Computed values

Task: estimate the rev-vdW-DF2 result for an ordered monolayer of the carboxylic acid C9H18O2 (R-COOH → RCOO* + H*, R = octyl, H* on a surface anion) on pristine m-HfO2(001) (3.79 molecules per nm², 1 per cell) (remark: not checked against measurements; includes a rearrangement of the surface).
Answer: monolayer formation energy per molecule from the uncoated substrate and the vapor (negative values favorable) -2.96 eV and area-normalised energy of reaction between the uncoated substrate and the vapour (negative when exothermic) -11.2 eV/nm²

Task: estimate the optB88-vdW on rev-vdW-DF2 geometries result for an ordered monolayer of the aminosilane C15H35NSi (O-H* + R-SiMe2(NMe2) → O-SiMe2R* + HNMe2, R = undecyl) on α-quartz SiO2(0001) with 9.7 geminal silanols per nm² (3.25 molecules per nm², 2 per cell) (remark: not checked against measurements).
Answer: monolayer formation energy per molecule from the uncoated substrate and the vapor (negative values favorable) -1.32 eV

Task: estimate the rev-vdW-DF2 result for an ordered monolayer of the alcohol C8H18O (R-OH → RO* + ½ H2, R = octyl) on bare Cu(111) substrate (4.55 molecules per nm², 1 per cell) (remark: not checked against measurements).
Answer: monolayer formation energy per molecule from the uncoated substrate and the vapor (negative values favorable) -0.79 eV, area-normalised energy of reaction between the uncoated substrate and the vapour (negative when exothermic) -3.6 eV/nm² and bare-surface work function Φ0 5.08 eV

Q: What does r²SCAN+rVV10 on rev-vdW-DF2 geometries give for an ordered monolayer of the carboxylic acid C12H24O3 (R-COOH → RCOO* + ½ H2, R = 11-hydroxyundecyl) on bare Ru(0001) substrate (4.54 molecules per nm², 2 per cell) (remark: not checked against measurements)?
A: The monolayer formation energy per molecule from the uncoated substrate and the vapor (negative values favorable) is -2.46 eV and the bare-surface work function Φ0 is 5.16 eV.

Task: estimate the BEEF-vdW on rev-vdW-DF2 geometries result for an ordered monolayer of the alcohol C10H5F17O (R-OH → RO* + H*, R = 1H,1H,2H,2H-perfluorodecyl, H* on a surface anion) on bare monoclinic WO3(001) (3.69 molecules per nm², 2 per cell) (remark: not checked against measurements; protons moved, so the layer isn't quite the equation's product).
Answer: monolayer formation energy per molecule from the uncoated substrate and the vapor (negative values favorable) -1.72 eV

Q: What does BEEF-vdW on rev-vdW-DF2 geometries give for an ordered monolayer of the amine C18H39N (R-NH2 → RNH2*, R = octadecyl) on bare TiN(100) (4.48 molecules per nm², 2 per cell) (remark: not checked against measurements)?
A: The monolayer formation energy per molecule from the uncoated substrate and the vapor (negative values favorable) is -1.74 eV and the bare-surface work function Φ0 is 3.14 eV.

Task: estimate the optB88-vdW on rev-vdW-DF2 geometries result for an ordered monolayer of the alcohol C18H38O (R-OH → RO* + H*, R = octadecyl, H* on a surface anion) on bare α-Al2O3(0001) slab (2.56 molecules per nm², 1 per cell) (remark: not checked against measurements).
Answer: monolayer formation energy per molecule from the uncoated substrate and the vapor (negative values favorable) -3.83 eV

Task: estimate the optB88-vdW on rev-vdW-DF2 geometries result for an ordered monolayer of the thiol C12H23F3S (R-SH → RS* + ½ H2, R = 12,12,12-trifluorododecyl) on bare Co(0001) (3.17 molecules per nm², 1 per cell) (remark: not checked against measurements).
Answer: monolayer formation energy per molecule from the uncoated substrate and the vapor (negative values favorable) -3.10 eV

Q: What does rev-vdW-DF2 give for an ordered monolayer of the thiol C4H10S (R-SH → RS* + H*, R = butyl, H* on a surface anion) on pristine m-ZrO2(-111) (4.51 molecules per nm², 2 per cell) (remark: not checked against measurements; protons moved, so the layer isn't quite the equation's product)?
A: The monolayer formation energy per molecule from the uncoated substrate and the vapor (negative values favorable) is -1.32 eV and the area-normalised energy of reaction between the uncoated substrate and the vapour (negative when exothermic) is -5.9 eV/nm².

Q: What does BEEF-vdW on rev-vdW-DF2 geometries give for an ordered monolayer of the alkyne C10H18 (Si-H* + R-C≡CH → Si-CH=CHR*, R = octyl) on Si(111) surface whose outermost atoms are each bonded to one terminal H (5.21 molecules per nm², 2 per cell) (remark: not checked against measurements)?
A: The monolayer formation energy per molecule from the uncoated substrate and the vapor (negative values favorable) is -1.53 eV.

Task: estimate the optB88-vdW on rev-vdW-DF2 geometries result for an ordered monolayer of the phosphonic acid C4H11O3P (R-PO(OH)2 → RPO3H* + H*, R = butyl, H* on a surface anion) on bare wurtzite ZnO(10-10) (3.98 molecules per nm², 2 per cell) (remark: not checked against measurements; a proton has passed between the heads, so the equation gives their average form).
Answer: monolayer formation energy per molecule from the uncoated substrate and the vapor (negative values favorable) -3.42 eV

Q: What does optB88-vdW on rev-vdW-DF2 geometries give for an ordered monolayer of the thiol C6H5F9S (R-SH → RS* + ½ H2, R = 1H,1H,2H,2H-perfluorohexyl) on bare Ag(111) (2.32 molecules per nm², 1 per cell) (remark: not checked against measurements; without the metal adatoms that real thiolates bind)?
A: The monolayer formation energy per molecule from the uncoated substrate and the vapor (negative values favorable) is -1.42 eV.

Q: What does rev-vdW-DF2 give for an ordered monolayer of the carboxylic acid C5H10O2 (R-COOH → RCOO* + ½ H2, R = butyl) on bare Au(111) substrate (3.92 molecules per nm², 2 per cell) (remark: not checked against measurements; without the herringbone reconstruction)?
A: The monolayer formation energy per molecule from the uncoated substrate and the vapor (negative values favorable) is -0.05 eV, the area-normalised energy of reaction between the uncoated substrate and the vapour (negative when exothermic) is -0.2 eV/nm² and the bare-surface work function Φ0 is 5.50 eV.

Task: estimate the r²SCAN+rVV10 on rev-vdW-DF2 geometries result for an ordered monolayer of the carboxylic acid C12H24O2 (R-COOH → RCOO* + ½ H2, R = undecyl) on bare W(110) substrate (4.72 molecules per nm², 1 per cell) (remark: not checked against measurements).
Answer: monolayer formation energy per molecule from the uncoated substrate and the vapor (negative values favorable) -3.13 eV and bare-surface work function Φ0 5.02 eV

Task: estimate the rev-vdW-DF2 result for an ordered monolayer of the phosphonic acid C18H39O3P (R-PO(OH)2 → RPO3* + H2, R = octadecyl) on bare Mo(110) (4.09 molecules per nm², 2 per cell) (remark: not checked against measurements).
Answer: monolayer formation energy per molecule from the uncoated substrate and the vapor (negative values favorable) -4.69 eV, area-normalised energy of reaction between the uncoated substrate and the vapour (negative when exothermic) -19.2 eV/nm² and bare-surface work function Φ0 4.83 eV

Q: What does optB88-vdW on rev-vdW-DF2 geometries give for an ordered monolayer of the thiol C8H18S (R-SH → RS* + H*, R = octyl, H* on a surface anion) on bare anatase TiO2(101) (5.17 molecules per nm², 2 per cell) (remark: not checked against measurements; protons moved, so the layer isn't quite the equation's product)?
A: The monolayer formation energy per molecule from the uncoated substrate and the vapor (negative values favorable) is -1.68 eV.

Q: What does optB88-vdW on rev-vdW-DF2 geometries give for an ordered monolayer of the thiol C2H6S (R-SH → RS* + ½ H2, R = ethyl) on bare Ni(111) substrate (5.5 molecules per nm², 2 per cell) (remark: not checked against measurements)?
A: The monolayer formation energy per molecule from the uncoated substrate and the vapor (negative values favorable) is -1.76 eV.

Q: What does r²SCAN+rVV10 on rev-vdW-DF2 geometries give for an ordered monolayer of the alcohol C8H18O (R-OH → RO* + H*, R = octyl, H* on a surface anion) on pristine (111) face of Cu2O (3.23 molecules per nm², 1 per cell) (remark: not checked against measurements; a non-stoichiometric surface may be more stable; protons moved, so the layer isn't quite the equation's product; includes a rearrangement of the surface)?
A: The monolayer formation energy per molecule from the uncoated substrate and the vapor (negative values favorable) is -1.85 eV.

Q: What does r²SCAN+rVV10 on rev-vdW-DF2 geometries give for an ordered monolayer of the thiol C11H24S (R-SH → RS* + ½ H2, R = undecyl) on bare Pt(111) (3.75 molecules per nm², 1 per cell) (remark: not checked against measurements)?
A: The monolayer formation energy per molecule from the uncoated substrate and the vapor (negative values favorable) is -2.66 eV and the bare-surface work function Φ0 is 5.83 eV.

Task: estimate the rev-vdW-DF2 result for an ordered monolayer of the thiol C10H5F17S (R-SH → RS* + ½ H2, R = 1H,1H,2H,2H-perfluorodecyl) on bare Ta(110) substrate (2.61 molecules per nm², 1 per cell) (remark: not checked against measurements).
Answer: monolayer formation energy per molecule from the uncoated substrate and the vapor (negative values favorable) -3.45 eV, area-normalised energy of reaction between the uncoated substrate and the vapour (negative when exothermic) -9.0 eV/nm² and bare-surface work function Φ0 5.06 eV

Q: What does r²SCAN+rVV10 on rev-vdW-DF2 geometries give for an ordered monolayer of the thiol C8H18S (R-SH → RS* + H*, R = octyl, H* on a surface anion) on pristine (10-10) face of AlN (2.59 molecules per nm², 2 per cell) (remark: not checked against measurements)?
A: The monolayer formation energy per molecule from the uncoated substrate and the vapor (negative values favorable) is -3.76 eV.